Relaxed structures from a DFT study of these cases:
- the Si-O pair (Si on Al's site and O off-centre on a vacant Ni site) in NiAl (Pm-3m); CsCl type structure, 108-site supercell
- Si on Al's site in NiAl (Pm-3m); CsCl type structure, 108-site supercell
- O off-centre on a vacant Ni site in NiAl (Pm-3m); CsCl type structure, 108-site supercell

They can include metastable forms, forms that only their symmetry keeps from distorting, and reference structures, such as a clean host or a free molecule. Many lattices were held, and may come from another functional. Learned potentials proposed many of the starting structures, and made any amorphous part.

A supercell with Si in place of Al (53 Al, 54 Ni and 1 Si atoms), relaxed in r2SCAN:
108
Lattice="8.5863 0 8.5863 0 8.5863 8.5863 -8.5863 0 8.5863" pbc="T T T"
Ni -0.002 -0.001 0.001
Ni -2.861 -0.001 2.86
Ni 2.861 -0.001 2.864
Ni 0 2.863 2.862
Al -1.435 1.431 4.297
Al 1.431 1.431 4.293
Ni 0.002 -0.001 5.724
Ni 2.864 0.002 5.726
Ni 5.722 0.002 5.726
Ni 0.002 2.863 5.724
Ni 2.864 2.86 5.726
Ni 0 5.724 5.723
Ni -5.682 0.043 5.767
Ni -2.905 0.043 5.767
Ni -2.905 2.819 5.767
Si -4.293 1.431 7.155
Al -1.406 1.431 7.155
Al 1.435 1.431 7.155
Al 4.293 1.431 7.155
Al -1.435 4.289 7.155
Al 1.431 4.294 7.155
Ni -5.682 0.043 8.544
Ni -2.905 0.043 8.544
Ni -5.682 2.819 8.544
Ni -2.905 2.819 8.544
Ni 0.002 -0.001 8.587
Ni 2.864 0.002 8.584
Ni 5.722 0.002 8.584
Ni 0.002 2.863 8.587
Ni 2.864 2.86 8.584
Ni 5.722 2.86 8.584
Ni -2.861 5.726 8.587
Ni 0 5.724 8.588
Ni 2.861 5.722 8.587
Al -7.151 1.431 10.013
Al -4.293 1.431 10.042
Al -1.435 1.431 10.013
Al 1.431 1.431 10.018
Al 4.293 1.431 10.014
Al 7.156 1.431 10.018
Al -4.293 4.289 10.013
Al -1.44 4.285 10.009
Al 1.43 4.294 10.018
Al 4.293 4.294 10.018
Al -1.43 7.154 10.018
Al 1.44 7.164 10.009
Ni 2.861 -0.001 11.447
Ni 0 2.863 11.448
Ni 2.861 2.863 11.447
Ni 5.725 2.863 11.447
Ni -5.725 5.724 11.448
Ni -2.861 5.724 11.448
Ni 0 5.724 11.448
Ni 2.861 5.724 11.448
Ni 5.725 5.724 11.448
Ni 0 8.585 11.448
Ni -2.861 -0.001 11.45
Ni -5.725 2.863 11.45
Ni -2.861 2.863 11.45
Al -4.293 1.431 12.883
Al -1.431 1.431 12.879
Al 1.435 1.431 12.884
Al 4.293 1.431 12.855
Al -7.156 4.294 12.879
Al -4.293 4.294 12.879
Al -1.43 4.294 12.879
Al 1.44 4.285 12.888
Al 4.293 4.289 12.884
Al 7.147 4.285 12.888
Al -4.293 7.159 12.884
Al -1.44 7.164 12.888
Al 1.43 7.154 12.879
Al 4.293 7.155 12.879
Ni -0.002 -0.001 14.31
Ni -2.864 2.86 14.313
Ni -0.002 2.863 14.31
Ni -5.725 5.722 14.31
Ni -2.861 5.722 14.31
Ni 0 5.724 14.309
Ni 2.861 5.726 14.31
Ni 5.725 5.726 14.31
Ni 2.905 2.819 14.353
Al -1.435 1.431 15.742
Al 1.406 1.431 15.742
Al -4.293 4.29 15.742
Al -1.431 4.294 15.742
Al 1.435 4.289 15.742
Al 4.293 4.318 15.742
Al -4.293 7.13 15.742
Al -7.151 7.159 15.742
Al -1.435 7.159 15.742
Al 1.431 7.155 15.742
Al 4.293 7.159 15.742
Al 7.156 7.155 15.742
Ni -0.002 2.863 17.173
Ni -2.861 5.722 17.173
Ni 0 5.724 17.174
Ni 2.861 5.726 17.173
Al -1.43 4.294 18.605
Al 1.44 4.285 18.595
Al -4.293 7.159 18.6
Al -1.44 7.164 18.595
Al 1.43 7.154 18.605
Al 4.293 7.155 18.604
Ni 0 5.724 20.035
Ni 0 8.585 20.035
Al -1.43 7.154 21.465
Al 1.44 7.164 21.474

A supercell with Si in place of Ni (54 Al, 53 Ni and 1 Si atoms), relaxed in r2SCAN:
108
Lattice="8.5863 0 8.5863 0 8.5863 8.5863 -8.5863 0 8.5863" pbc="T T T"
Ni -2.864 0 2.864
Ni -0.003 0 2.86
Ni 2.862 0 2.867
Al -1.424 1.428 4.296
Al 1.432 1.43 4.294
Si -5.724 0 5.724
Ni -2.903 0 5.724
Ni 0.005 0 5.724
Ni 2.862 0 5.724
Ni 5.72 0 5.724
Ni -2.864 2.86 5.724
Ni -0.003 2.865 5.724
Ni 2.862 2.857 5.724
Al -1.424 1.428 7.153
Al 1.432 1.43 7.154
Al 4.292 1.43 7.154
Al -4.243 1.481 7.205
Al -1.431 4.293 7.152
Al 1.434 4.286 7.153
Ni -5.724 0 8.545
Ni -8.584 0 8.584
Ni -2.864 0 8.584
Ni -0.003 0 8.589
Ni 2.862 0 8.582
Ni 5.727 0 8.589
Ni -5.724 2.86 8.584
Ni -2.843 2.881 8.606
Ni -0.001 2.863 8.588
Ni 2.862 2.865 8.589
Ni 5.725 2.863 8.588
Ni -2.861 5.723 8.588
Ni -0.019 5.705 8.606
Al -7.153 1.428 10.024
Al -4.296 1.428 10.024
Al -1.431 1.428 10.017
Al 1.434 1.428 10.011
Al 4.29 1.428 10.011
Al 7.155 1.428 10.017
Al -4.296 4.293 10.017
Al -1.431 4.293 10.017
Al 1.434 4.293 10.017
Al 4.29 4.293 10.017
Al -1.431 7.158 10.017
Al 1.434 7.158 10.024
Ni -2.86 0 11.446
Ni -5.724 2.865 11.446
Ni -2.861 2.863 11.447
Ni -0.019 2.881 11.429
Ni 5.743 2.881 11.429
Ni 8.585 2.863 11.447
Ni -2.843 5.705 11.429
Ni -0.001 5.723 11.447
Ni 2.862 5.722 11.446
Ni 5.725 5.723 11.447
Ni 0.002 0 11.451
Ni 2.862 0 11.49
Ni 2.862 2.86 11.451
Ni -5.724 5.726 11.451
Al 1.381 1.481 12.829
Al 4.343 1.481 12.829
Al -4.243 7.105 12.829
Al -4.294 1.43 12.88
Al -1.438 1.428 12.882
Al -7.153 4.286 12.882
Al -4.296 4.286 12.882
Al -1.431 4.293 12.883
Al 1.434 4.3 12.882
Al 4.29 4.3 12.882
Al 7.155 4.293 12.883
Al -1.424 7.158 12.882
Al 1.432 7.156 12.88
Al 4.292 7.156 12.88
Ni 0.041 0 14.311
Ni 2.862 2.821 14.311
Ni -2.86 2.865 14.311
Ni 0.002 2.86 14.311
Ni -8.584 5.726 14.311
Ni -2.864 5.726 14.311
Ni -0.003 5.722 14.311
Ni 2.862 5.729 14.311
Ni 5.727 5.722 14.311
Ni -5.724 5.766 14.311
Al -1.438 1.428 15.739
Al -4.296 4.286 15.739
Al -1.431 4.293 15.739
Al 1.434 4.3 15.739
Al 4.29 4.3 15.739
Al -1.424 7.158 15.739
Al 1.432 7.156 15.741
Al 4.292 7.156 15.741
Al 7.148 7.158 15.739
Al 1.381 1.481 15.792
Al -7.205 7.105 15.792
Al -4.243 7.105 15.792
Ni -0.019 2.881 17.192
Ni -5.724 5.726 17.171
Ni -2.843 5.705 17.192
Ni -0.001 5.723 17.174
Ni 2.862 5.722 17.175
Al -1.431 4.293 18.604
Al 1.434 4.293 18.604
Al -4.296 7.158 18.611
Al -1.431 7.158 18.604
Al 1.434 7.158 18.597
Al 4.29 7.158 18.597
Ni -0.019 5.705 20.016
Al 1.381 7.105 21.416
Al -1.438 7.158 21.469

A supercell with Si in place of Al and O in place of Ni (53 Al, 53 Ni, 1 O and 1 Si atoms), relaxed in r2SCAN:
108
Lattice="8.5863 0 8.5863 0 8.5863 8.5863 -8.5863 0 8.5863" pbc="T T T"
Ni 0.005 0.001 2.861
Al -1.43 1.436 4.296
Al 1.437 1.425 4.3
Ni -0.024 0.001 5.725
Ni 2.89 0.004 5.728
Ni 0.008 2.868 5.725
Ni -2.891 0.043 5.768
Ni -2.916 2.817 5.766
Si -4.291 1.425 7.149
Al 1.441 1.425 7.15
Al -1.401 1.437 7.161
Al 4.291 1.431 7.155
Al -1.433 4.287 7.155
Al 1.426 4.287 7.162
Ni -2.916 0.042 8.541
Ni -5.686 2.796 8.52
Ni -2.902 2.819 8.543
Ni -8.556 0.003 8.579
Ni -5.681 0.034 8.622
Ni 0.008 0.001 8.592
Ni 2.862 0.001 8.608
Ni 5.717 0.004 8.601
Ni 0.009 2.863 8.587
Ni 2.863 2.862 8.586
Ni 5.718 2.863 8.588
Ni -2.864 5.722 8.595
Ni 0.014 5.733 8.581
Al -7.153 1.437 10.023
Al -4.285 1.447 10.048
Al -1.433 1.431 10.011
Al 1.426 1.437 10.011
Al 4.301 1.443 10.012
Al 7.16 1.429 10.02
Al -4.299 4.291 10.015
Al -1.429 4.285 10.01
Al 1.442 4.295 10.019
Al 4.284 4.292 10.016
Al -1.425 7.161 10.023
Al 1.436 7.16 10.018
Ni -5.724 0.001 11.428
Ni -2.869 0.001 11.434
Ni -8.582 2.862 11.449
Ni -2.864 2.871 11.447
Ni 5.729 2.859 11.449
Ni -2.848 5.724 11.449
Ni 0.007 5.725 11.449
Ni 2.862 5.723 11.447
Ni 5.718 5.714 11.439
Ni 5.71 0.004 11.462
Ni 2.863 2.828 11.485
Ni -5.723 2.868 11.454
Ni 0.014 2.857 11.457
Ni -5.725 5.751 11.475
Al -4.295 1.431 12.885
Al 1.465 1.387 12.916
Al 4.278 1.403 12.894
Al -1.456 1.461 12.851
Al -7.162 4.286 12.873
Al -4.282 4.291 12.869
Al -1.425 4.298 12.885
Al 1.436 4.293 12.884
Al 4.301 4.293 12.872
Al 7.148 4.281 12.888
Al -4.296 7.17 12.894
Al -1.433 7.162 12.886
Al 1.437 7.161 12.886
Al 4.291 7.156 12.88
Ni -2.853 0.001 14.312
O 1.699 0.001 14.311
Ni -5.724 2.883 14.311
Ni -2.869 2.877 14.314
Ni 0.031 2.855 14.314
Ni 2.906 2.897 14.345
Ni -8.569 5.725 14.307
Ni -5.719 5.652 14.309
Ni -2.876 5.738 14.315
Ni 0.005 5.723 14.311
Ni 2.863 5.704 14.311
Ni 5.717 5.71 14.311
Al 1.475 1.377 15.688
Al -1.426 4.296 15.74
Al 1.433 4.299 15.747
Al -7.122 7.192 15.698
Al -4.309 7.17 15.714
Al -1.43 7.158 15.747
Al 1.437 7.162 15.736
Al 4.292 7.161 15.742
Al -1.454 1.458 15.769
Al -4.285 4.288 15.754
Al 4.301 4.324 15.757
Al 7.131 7.127 15.772
Ni -5.723 5.76 17.139
Ni 0.026 2.846 17.157
Ni -2.857 5.725 17.169
Ni 0.005 5.725 17.173
Ni 2.863 5.73 17.178
Al -1.422 4.289 18.6
Al 1.447 4.285 18.596
Al -4.285 7.147 18.604
Al 1.424 7.148 18.597
Al 4.304 7.145 18.602
Al -1.439 7.164 18.591
Ni 0.009 5.729 20.04
Ni 0.018 8.583 20.036
Ni 2.867 8.585 19.962
Al -1.459 7.123 21.433
Al 1.47 7.195 21.505
Ni -0.292 8.582 22.892

A supercell with Si in place of Al and O in place of Ni (53 Al, 53 Ni, 1 O and 1 Si atoms), relaxed in r2SCAN:
108
Lattice="8.5863 0 8.5863 0 8.5863 8.5863 -8.5863 0 8.5863" pbc="T T T"
Ni -2.885 0.009 2.9
Ni -0.011 0 2.872
Al -1.426 1.441 4.291
Al 1.432 1.427 4.287
Ni -0.02 0.01 5.731
Ni 2.878 0.016 5.708
Ni 0.006 2.873 5.715
Ni -2.86 0.06 5.78
Al -1.409 4.315 7.149
Al 1.439 1.426 7.153
Al 4.287 1.425 7.152
Al -1.384 1.462 7.167
Si -4.134 1.59 7.185
Al 1.425 4.277 7.158
Ni -2.928 0.053 8.509
Ni -5.671 2.796 8.509
Ni -0.006 0.005 8.581
Ni 2.874 0.011 8.617
Ni 8.548 0 8.58
Ni -2.827 2.898 8.591
Ni 0.014 2.879 8.6
Ni 2.857 2.855 8.588
Ni 5.714 2.851 8.572
Ni -2.845 5.738 8.6
Ni 0.006 5.731 8.624
Ni 2.862 5.686 8.58
Ni -5.627 0.097 8.8
Al -7.172 1.447 10.02
Al -1.421 1.433 10.018
Al 1.426 1.433 10.02
Al 4.296 1.434 10.022
Al 7.142 1.428 10.019
Al -4.291 4.303 10.018
Al -1.415 4.309 10.044
Al 1.441 4.287 10.042
Al 4.29 4.28 10.019
Al -1.437 7.165 10.042
Al 1.436 7.16 10.024
Al -4.24 1.484 10.074
Ni -5.712 0.012 11.424
Ni -2.848 0.001 11.449
Ni -5.724 2.877 11.449
Ni 2.871 2.839 11.487
Ni -2.837 2.887 11.468
Ni 0.009 2.866 11.466
Ni 5.717 2.855 11.451
Ni -5.73 5.723 11.453
Ni -2.858 5.734 11.466
Ni 0.013 5.737 11.479
Ni 2.862 5.713 11.458
Al -7.176 4.277 12.846
Al -4.29 1.434 12.879
Al -1.441 1.446 12.87
Al 1.446 1.403 12.883
Al 4.256 1.394 12.925
Al -4.278 4.283 12.87
Al -1.421 4.303 12.912
Al 1.44 4.283 12.902
Al 4.303 4.298 12.877
Al 7.155 4.293 12.86
Al -4.321 7.171 12.883
Al -1.441 7.165 12.902
Al 1.443 7.167 12.889
Al 4.289 7.156 12.873
Ni 0.049 2.802 14.332
Ni -5.731 2.864 14.303
Ni -2.865 2.86 14.314
Ni 5.724 2.862 14.308
Ni -5.734 5.606 14.271
Ni 0.004 5.729 14.319
Ni 2.872 5.704 14.318
Ni 5.735 5.731 14.302
Ni -2.922 5.773 14.332
Ni 2.922 2.864 14.366
O -5.978 8.333 15.436
Al 1.531 1.3 15.67
Al -1.443 1.424 15.741
Al -4.301 4.282 15.741
Al -1.433 4.291 15.73
Al 1.438 4.288 15.745
Al -7.237 7.074 15.73
Al 7.139 7.149 15.745
Al -1.436 7.162 15.745
Al 1.44 7.164 15.738
Al 4.288 7.164 15.74
Al -4.424 7.255 15.67
Al 4.325 4.341 15.753
Ni 0.017 2.826 17.136
Ni -2.898 5.741 17.136
Ni -0.004 5.72 17.159
Ni 2.867 5.718 17.168
Ni 5.717 8.581 17.175
Al -1.441 4.283 18.571
Al 1.443 4.275 18.573
Al -4.277 7.139 18.607
Al 1.425 7.149 18.586
Al -1.449 7.167 18.573
Al 4.296 7.15 18.607
Ni -0.006 2.857 20.014
Ni -2.868 5.718 20.014
Ni -0.013 5.711 19.987
Ni -0.001 8.58 20.039
Ni 2.856 8.58 20.016
Al -1.448 7.134 21.432
Al 1.431 7.155 21.45
Ni 0.013 5.737 22.851
Ni -2.86 8.58 22.89
Ni -0.119 8.576 22.858

A supercell with Si in place of Al and O in place of Ni (53 Al, 53 Ni, 1 O and 1 Si atoms), relaxed in r2SCAN:
108
Lattice="8.5863 0 8.5863 0 8.5863 8.5863 -8.5863 0 8.5863" pbc="T T T"
Ni -0.01 0 0.029
Ni 0.031 2.832 2.863
Al -1.437 1.442 4.304
Al 1.451 1.411 4.285
Ni -5.683 0.041 5.747
Ni 0.011 -0.001 5.711
Ni 2.864 0.002 5.745
Ni 0.001 2.864 5.731
Ni -2.888 0.039 5.758
Ni -2.89 2.834 5.753
Si -4.245 1.479 7.105
Al -1.406 1.43 7.157
Al 1.43 1.435 7.16
Al 4.298 1.436 7.159
Al -1.431 4.293 7.165
Al 1.434 4.293 7.157
Ni -5.623 0.101 8.259
Ni -2.908 0.039 8.566
Ni -0.007 0 8.59
Ni 2.868 0.006 8.559
Ni 5.726 0.002 8.589
Ni -5.685 2.816 8.566
Ni -2.914 2.81 8.563
Ni 0.002 2.863 8.59
Ni 2.864 2.864 8.589
Ni 5.721 2.859 8.59
Ni -2.861 5.727 8.59
Ni 0.017 5.741 8.599
Ni 2.862 5.714 8.615
Al -1.429 1.437 10.008
Al 1.436 1.424 10.022
Al 4.288 1.425 10.02
Al 7.145 1.438 10.016
Al -4.288 4.295 10.008
Al -1.437 4.287 10.016
Al 1.423 4.283 10.016
Al 4.3 4.282 10.016
Al -1.441 7.147 10.016
Al -7.113 1.389 10.054
Al -4.34 1.384 10.095
Al 1.474 7.199 10.054
Ni -2.89 2.834 11.448
Ni -0.003 2.865 11.447
Ni 2.861 2.882 11.447
Ni -5.726 5.703 11.445
Ni -2.859 5.721 11.447
Ni 5.695 5.755 11.449
Ni -2.842 8.585 11.447
Ni -2.792 -0.001 11.453
Ni 2.862 0 11.468
Ni -5.725 2.933 11.453
Ni 5.727 2.865 11.451
Ni 2.86 5.649 11.455
Ni 0.03 5.754 11.452
Ni -0.075 8.584 11.455
Al -4.312 1.412 12.878
Al -1.427 1.441 12.886
Al 1.433 1.431 12.878
Al 4.294 1.432 12.852
Al -7.169 4.299 12.885
Al -4.283 4.297 12.886
Al -1.43 4.294 12.87
Al 1.427 4.28 12.897
Al 4.304 4.287 12.891
Al 7.152 4.29 12.88
Al -4.293 7.157 12.878
Al -1.444 7.151 12.897
Al 1.448 7.172 12.875
Al 4.273 7.175 12.872
Ni -2.874 0.001 14.297
Ni 2.901 2.837 14.344
Ni -5.723 2.851 14.297
Ni -2.864 2.86 14.317
Ni -0.01 2.868 14.304
Ni -8.584 5.727 14.31
Ni -5.729 5.709 14.302
Ni -2.856 5.714 14.304
Ni -0.001 5.723 14.319
Ni 2.861 5.735 14.297
Ni 5.726 5.726 14.317
Al -1.439 1.428 15.742
Al 1.373 1.452 15.717
Al -4.296 4.285 15.742
Al 1.435 4.291 15.744
Al 4.292 4.318 15.743
Al -4.272 7.098 15.717
Al -7.158 7.153 15.734
Al -1.434 7.16 15.744
Al 1.427 7.151 15.749
Al 4.297 7.154 15.747
Al 7.155 7.158 15.743
Al -1.432 4.292 15.752
Ni 0.006 2.85 17.189
Ni -2.874 5.73 17.189
Ni -0.001 5.724 17.179
Ni 2.862 5.717 17.176
Al -1.431 4.293 18.614
Al 1.434 4.291 18.59
Al -4.335 7.197 18.64
Al -1.434 7.158 18.59
Al 1.436 7.161 18.607
Al 4.287 7.16 18.608
O -5.741 8.57 18.84
Ni -0.001 5.723 20.031
Ni -0.022 8.584 20.031
Al -1.425 7.142 21.472
Al 1.44 7.164 21.469
Ni -0.015 8.582 22.888

A supercell with Si in place of Al and O in place of Ni (53 Al, 53 Ni, 1 O and 1 Si atoms), relaxed in r2SCAN:
108
Lattice="8.5863 0 8.5863 0 8.5863 8.5863 -8.5863 0 8.5863" pbc="T T T"
Al -1.434 1.43 4.3
Al 1.431 1.432 4.293
Ni 2.865 0.006 5.725
Ni 0.007 2.862 5.696
Ni -2.907 0.043 5.766
Ni -2.923 2.819 5.765
Al -1.399 1.439 7.149
Al 1.428 1.44 7.15
Al -1.427 4.281 7.15
Si -4.275 1.423 7.159
Al 4.285 1.428 7.159
Al 1.424 4.287 7.151
Ni -2.899 0.044 8.538
Ni -5.689 0.057 8.524
Ni -5.684 2.817 8.513
Ni -2.909 2.821 8.537
Ni 2.862 0.006 8.577
Ni 5.728 0.012 8.567
Ni 0.004 2.863 8.617
Ni 2.869 2.861 8.58
Ni -0.001 5.73 8.583
Ni 2.863 5.719 8.583
Al -7.12 1.403 10.036
Al -4.288 1.436 10.038
Al -1.438 1.429 10.009
Al 1.436 1.426 10.014
Al 4.289 1.433 10.013
Al 7.123 1.399 10.046
Al -4.289 4.285 10.009
Al -1.443 4.289 10.003
Al 1.435 4.3 10.014
Al 4.291 4.29 10.018
Al -1.429 7.153 10.014
Al 1.439 7.162 10.005
Ni -2.861 -0.001 11.443
Ni 0.002 2.863 11.43
Ni -2.861 5.726 11.439
Ni 2.863 5.726 11.441
Ni 0 0.007 11.465
Ni -5.708 2.864 11.459
Ni -2.849 2.864 11.468
Ni 2.849 2.862 11.466
Ni 5.707 2.861 11.459
Ni -5.72 5.729 11.451
Ni -0.001 5.719 11.461
Ni 5.718 5.73 11.456
Ni -2.872 8.576 11.453
Ni 0 8.568 11.453
Ni 2.871 8.58 11.453
Al 4.293 1.419 12.849
Al -4.296 1.42 12.874
Al -1.409 1.45 12.887
Al 1.417 1.444 12.89
Al -7.157 4.295 12.88
Al -4.295 4.307 12.871
Al -1.409 4.277 12.883
Al 1.417 4.269 12.89
Al 4.293 4.297 12.88
Al 7.148 4.284 12.891
Al -4.292 7.155 12.893
Al -1.451 7.168 12.881
Al 1.444 7.16 12.869
Al 4.292 7.155 12.889
Ni -2.836 0.034 14.313
Ni -5.703 2.863 14.312
Ni -2.934 2.862 14.304
Ni -5.722 5.72 14.313
Ni -2.826 5.689 14.312
Ni 2.826 5.692 14.31
Ni 5.723 5.725 14.309
Ni 0.001 5.8 14.304
Ni 0.004 8.567 14.31
Ni 2.877 0.067 14.355
Ni 2.962 2.817 14.353
O -0.006 2.874 15.483
Al -1.397 1.473 15.701
Al 1.36 1.478 15.696
Al 1.393 4.25 15.705
Al -4.299 4.294 15.747
Al -1.389 4.252 15.702
Al 4.3 4.324 15.743
Al -4.29 7.13 15.734
Al 7.148 7.147 15.746
Al -7.144 7.151 15.748
Al -1.439 7.169 15.745
Al 1.437 7.164 15.746
Al 4.291 7.158 15.731
Ni -0.002 0.007 17.147
Ni -2.859 2.859 17.149
Ni -2.847 5.71 17.16
Ni 0 5.722 17.152
Ni 2.849 5.714 17.157
Ni 5.725 5.725 17.167
Ni 0.002 8.583 17.17
Ni -0.008 2.855 17.468
Al -1.459 4.322 18.634
Al 1.466 4.31 18.62
Al -4.291 7.159 18.588
Al -1.437 7.166 18.594
Al 1.428 7.157 18.602
Al 4.291 7.154 18.592
Ni 0 2.86 20.027
Ni 0.001 5.741 20.043
Ni 2.862 8.581 20.027
Al -1.442 7.151 21.459
Al 1.452 7.158 21.468
Ni -0.001 5.745 22.898
Ni 0 8.514 22.895
